Calculated properties

When a surface O atom (bonded to Si, and to Si of the adsorbate; accepting an H bond from O; 1.1 Å below the adsorbate-free surface's top heavy atom) beside reacted SiCl2 (inserted into a surface Si-O bond) on a-SiO2 (4.1 OH/nm²) (coverage 0.69 per nm²) is calculated with PBEsol ΔSCF on r2SCAN+rVV10 geometries (remark: its lab check passed, but had no case like this; one small patch, and a learned potential made the glass; the surface is metastable, as it has a lower form; other products may be lower), the core-level O 1s binding energy (from the vacuum level of the adsorbate-free surface, calibrated to one measured line) is 538.32 eV and the core-level O 1s binding-energy shift (relative to the substrate's own line) is 0.16 eV.